First-principles data

monoclinic hafnium dioxide in P21/c, Sr(Hf)-H(i) pair, spin-polarized, total moment 0 μB at charge state +1 and 1 μB at charge state 0 by hybrid DFT (HSE06) (remark: one charge is never the lowest (negative U); such values missed their lab check) → effective phonon energy (charge +1, along the +1/0 configuration coordinate) 41 meV, relaxation energy (charge 0, from the geometry of charge +1) 4.29 eV, Huang Rhys factor (charge 0, from the geometry of charge +1) 140, effective phonon energy (charge 0, along the +1/0 configuration coordinate) 29 meV
InGaZnO4 (indium gallium zinc oxide) in P2/m, F(i), cation-ordered structure, total magnetic moment 2 μB for q = +1 and 1 μB for q = 0, metastable configuration at q = 0 by hybrid DFT (HSE06) (remark: the same atoms are lower as another defect; such values missed their lab check) → effective phonon energy (charge +1, along the +1/0 configuration coordinate) 23 meV, relaxation energy (charge 0, from the geometry of charge +1) 1.44 eV, Huang Rhys factor (charge 0, from the geometry of charge +1) 45, effective phonon energy (charge 0, along the +1/0 configuration coordinate) 28 meV
zincite (zinc(II) oxide), N(O), spin-polarized, total moment 2 μB at charge state +3 and 1 μB at charge state +2 by DFT (r2SCAN) (remark: one charge is never the lowest (negative U); one charge would lose its carrier to a band; such values missed their lab check) → effective phonon energy (charge +3, along the +3/+2 configuration coordinate) 24 meV, relaxation energy (charge +2, from the geometry of charge +3) 1.12 eV, Huang Rhys factor (charge +2, from the geometry of charge +3) 38, effective phonon energy (charge +2, along the +3/+2 configuration coordinate) 26 meV
α-aluminium oxide in R-3c, Br(O), total magnetization (μB): 1 for q = +2, 0 for q = +1, metastable minimum for q = +2 by hybrid DFT (HSE06) (remark: one charge is never the lowest (negative U); such values missed their lab check) → effective phonon energy (charge +2, along the +2/+1 configuration coordinate) 28 meV, relaxation energy (charge +1, from the geometry of charge +2) 1.59 eV, Huang Rhys factor (charge +1, from the geometry of charge +2) 38, effective phonon energy (charge +1, along the +2/+1 configuration coordinate) 35 meV, emission width at 0 K (electron capture at charge +2) 0.70 eV
β-trisilicon tetranitride, As(N), N site type: 3 × Si at mean 1.74 Å, spin polarization 1 μB at q = +1 and 0 μB at q = 0, metastable minimum used for q = +1 by DFT (r2SCAN) (remark: one charge is never the lowest (negative U); such values missed their lab check) → effective phonon energy (charge +1, along the +1/0 configuration coordinate) 37 meV, relaxation energy (charge 0, from the geometry of charge +1) 1.36 eV, Huang Rhys factor (charge 0, from the geometry of charge +1) 27, effective phonon energy (charge 0, along the +1/0 configuration coordinate) 46 meV, emission width at 0 K (electron capture at charge +1) 0.56 eV
α-quartz silicon dioxide, Au(i), spin-polarized, total moment 1 μB at charge state +2 and 0 μB at charge state +1 by DFT (r2SCAN) (remark: one charge would lose its carrier to a band; such values missed their lab check) → effective phonon energy (charge +2, along the +2/+1 configuration coordinate) 27 meV, relaxation energy (charge +1, from the geometry of charge +2) 1.06 eV, Huang Rhys factor (charge +1, from the geometry of charge +2) 30, effective phonon energy (charge +1, along the +2/+1 configuration coordinate) 27 meV, emission width at 0 K (electron capture at charge +2) 0.60 eV
zincblende gallium(III) arsenide in F-43m, Vac(As), spin-polarized, total moment 1 μB at charge state 0 and 0 μB at charge state -1 by DFT (r2SCAN) (remark: one charge is never the lowest (negative U); one vibration describes it poorly; such values missed their lab check) → effective phonon energy (charge 0, along the 0/-1 configuration coordinate) 9 meV, Huang Rhys factor (charge -1, from the geometry of charge 0) 46, effective phonon energy (charge -1, along the 0/-1 configuration coordinate) 14 meV
elemental silicon-I, Fe(i)-H(i) pair, total magnetization (μB): 3 for q = +2, 2 for q = +1, metastable minimum for q = +2 by DFT (r2SCAN) (remark: one charge would lose its carrier to a band; such values missed their lab check) → effective phonon energy (charge +2, along the +2/+1 configuration coordinate) 19 meV, relaxation energy (charge +1, from the geometry of charge +2) 0.10 eV, Huang Rhys factor (charge +1, from the geometry of charge +2) 4.3, effective phonon energy (charge +1, along the +2/+1 configuration coordinate) 23 meV
wurtzite GaN in P63mc, Ca on Ga's site, net spin 1 μB at charge 0 and 0 μB at charge -1 by DFT (r2SCAN) (remark: such values missed their lab check) → effective phonon energy (charge 0, along the 0/-1 configuration coordinate) 20 meV, relaxation energy (charge -1, from the geometry of charge 0) 0.22 eV, Huang Rhys factor (charge -1, from the geometry of charge 0) 4.0, effective phonon energy (charge -1, along the 0/-1 configuration coordinate) 31 meV, emission width at 0 K (electron capture at charge 0) 0.30 eV
hexagonal lanthanum(III) oxide in P-3m1, Mn(La), spin-polarized, total moment 1 μB at charge state +3 and 2 μB at charge state +2 by DFT (r2SCAN) (remark: the spin is unsure; may be a broken-symmetry spin state; one charge would lose its carrier to a band; such values missed their lab check) → effective phonon energy (charge +3, along the +3/+2 configuration coordinate) 16 meV, relaxation energy (charge +2, from the geometry of charge +3) 0.65 eV, Huang Rhys factor (charge +2, from the geometry of charge +3) 19, effective phonon energy (charge +2, along the +3/+2 configuration coordinate) 23 meV, emission width at 0 K (electron capture at charge +3) 0.41 eV
4H-carborundum, Be(Si), at the h site of Si, total magnetic moment 2 μ_B for q = 0 and 1 μ_B for q = -1 by DFT (r2SCAN) (remark: the spin is unsure; such values missed their lab check) → effective phonon energy (charge 0, along the 0/-1 configuration coordinate) 30 meV, relaxation energy (charge -1, from the geometry of charge 0) 0.26 eV, Huang Rhys factor (charge -1, from the geometry of charge 0) 3.4, effective phonon energy (charge -1, along the 0/-1 configuration coordinate) 64 meV, emission width at 0 K (electron capture at charge 0) 0.37 eV
monoclinic zirconium oxide, Vac(Zr), total magnetization (μB): 1 for q = -1, 0 for q = -2, metastable minimum for q = -1 by DFT (r2SCAN) (remark: one charge is never the lowest (negative U); such values missed their lab check) → effective phonon energy (charge -1, along the -1/-2 configuration coordinate) 25 meV, relaxation energy (charge -2, from the geometry of charge -1) 1.44 eV, Huang Rhys factor (charge -2, from the geometry of charge -1) 39, effective phonon energy (charge -2, along the -1/-2 configuration coordinate) 32 meV, emission width at 0 K (electron capture at charge -1) 0.51 eV
bixbyite indium sesquioxide in Ia-3, Fe(In), In site with 6 O ligands, mean bond length 2.19 Å, net spin moment 4 μB when the charge is +1 and 5 μB when it is 0 by DFT (r2SCAN) (remark: such values missed their lab check) → effective phonon energy (charge +1, along the +1/0 configuration coordinate) 35 meV, relaxation energy (charge 0, from the geometry of charge +1) 0.97 eV, Huang Rhys factor (charge 0, from the geometry of charge +1) 24, effective phonon energy (charge 0, along the +1/0 configuration coordinate) 36 meV
wurtzite aluminium nitride in P63mc, B(Al), spin-polarized, total moment 1 μB at charge state +1 and 0 μB at charge state 0 by DFT (r2SCAN) (remark: such values missed their lab check) → effective phonon energy (charge +1, along the +1/0 configuration coordinate) 48 meV, relaxation energy (charge 0, from the geometry of charge +1) 1.37 eV, Huang Rhys factor (charge 0, from the geometry of charge +1) 19, effective phonon energy (charge 0, along the +1/0 configuration coordinate) 66 meV, emission width at 0 K (electron capture at charge +1) 0.47 eV
β-gallia in C2/m, Li(Ga), Ga site with 4 O ligands, mean bond length 1.84 Å, net spin moment 2 μB when the charge is 0 and 1 μB when it is -1 by DFT (r2SCAN) (remark: such values missed their lab check) → effective phonon energy (charge 0, along the 0/-1 configuration coordinate) 26 meV, relaxation energy (charge -1, from the geometry of charge 0) 0.83 eV, Huang Rhys factor (charge -1, from the geometry of charge 0) 23, effective phonon energy (charge -1, along the 0/-1 configuration coordinate) 28 meV
Si2N2O in Cmc21, Al on Si's site, net spin 1 μB at charge 0 and 0 μB at charge -1 by hybrid DFT (HSE06) (remark: such values missed their lab check) → effective phonon energy (charge 0, along the 0/-1 configuration coordinate) 54 meV, relaxation energy (charge -1, from the geometry of charge 0) 1.06 eV, Huang Rhys factor (charge -1, from the geometry of charge 0) 14, effective phonon energy (charge -1, along the 0/-1 configuration coordinate) 65 meV, emission width at 0 K (electron capture at charge 0) 0.69 eV
HfSiO4 (hafnium orthosilicate) in I41/amd, Vac(Hf), spin-polarized, total moment 0 μB at charge state 0 and 1 μB at charge state -1 by DFT (r2SCAN) (remark: one charge is never the lowest (negative U); one vibration describes it poorly; such values missed their lab check) → effective phonon energy (charge 0, along the 0/-1 configuration coordinate) 86 meV, Huang Rhys factor (charge -1, from the geometry of charge 0) 140, effective phonon energy (charge -1, along the 0/-1 configuration coordinate) 28 meV